Computed values

B2 GaRu, element: Ru
functional: r2SCAN, harmonic
lowest optical phonon at Γ (negative if imaginary) by r2SCAN: 220 cm⁻¹
highest phonon at Γ without the LO shift by r2SCAN: 220 cm⁻¹
lowest phonon among the waves that double the cell (negative if imaginary) by r2SCAN: 83 cm⁻¹
most imaginary phonon (negative, or 0 if there is none) by r2SCAN: 0 cm⁻¹
top of the phonon spectrum by r2SCAN: 260 cm⁻¹
mean phonon frequency by r2SCAN: 167 cm⁻¹

half-Heusler SnNiTh, element: Ni
functional: r2SCAN, harmonic
lowest optical phonon at Γ (negative if imaginary) by r2SCAN: 141 cm⁻¹
highest phonon at Γ without the LO shift by r2SCAN: 153 cm⁻¹
lowest phonon among the waves that double the cell (negative if imaginary) by r2SCAN: 66 cm⁻¹
most imaginary phonon (negative, or 0 if there is none) by r2SCAN: 0 cm⁻¹
top of the phonon spectrum by r2SCAN: 165 cm⁻¹
mean phonon frequency by r2SCAN: 122 cm⁻¹

Al2CuAgTe4 (I-4, #82)
functional: r2SCAN, harmonic
lowest optical phonon at Γ (negative if imaginary) by r2SCAN: 45 cm⁻¹
highest phonon at Γ without the LO shift by r2SCAN: 320 cm⁻¹
lowest phonon among the waves that double the cell (negative if imaginary) by r2SCAN: 35 cm⁻¹
most imaginary phonon (negative, or 0 if there is none) by r2SCAN: 0 cm⁻¹
top of the phonon spectrum by r2SCAN: 331 cm⁻¹
mean phonon frequency by r2SCAN: 149 cm⁻¹

Co2Zr6N (C2/m, #12)
functional: r2SCAN, harmonic
lowest optical phonon at Γ (negative if imaginary) by r2SCAN: 83 cm⁻¹
highest phonon at Γ without the LO shift by r2SCAN: 488 cm⁻¹
lowest phonon among the waves that double the cell (negative if imaginary) by r2SCAN: 35 cm⁻¹
most imaginary phonon (negative, or 0 if there is none) by r2SCAN: 0 cm⁻¹
top of the phonon spectrum by r2SCAN: 494 cm⁻¹
mean phonon frequency by r2SCAN: 189 cm⁻¹